Simulation summary

tetragonal PbTiO₃(001) thin film (space group P4mm) with platinum (001) top and bottom electrodes shorted together, 21 cation planes thick, ending in PbO, fcc Pt strained to fit the film, abrupt single-domain model, at the interface that the polarization points toward by r²SCAN+rVV10 (remark: not checked against measurements) -> Pb(film)–Pt(electrode) contacts per unit interface area 6.6 per nm², shortest Pb(film)–Pt(electrode) distance 2.66 Å, average Pb(film)–Pt(electrode) bond length 2.66 Å
tetragonal PbZr₀.₅Ti₀.₅O₃(001) thin film (space group P4mm) with platinum (001) top and bottom electrodes shorted together, 17 cation planes thick, ending in PbO, ordered alloy, fcc Pt strained to fit the film, abrupt single-domain model, at the interface that the polarization points toward by r²SCAN+rVV10 (remark: not checked against measurements) -> Pb(film)–Pt(electrode) contacts per unit interface area 6.3 per nm², shortest Pb(film)–Pt(electrode) distance 2.63 Å, average Pb(film)–Pt(electrode) bond length 2.63 Å